First-principles data

Q: What does hybrid DFT (HSE06) give for CuAgZnZrSe4 (space group No. 5) (remark: doubtful: it includes the strain energy of another functional's geometry)?
A: The energy of mixing from Cu2ZnZrSe4 and Ag2ZnZrSe4 in the Fmm2 structure is 1.218 meV/atom.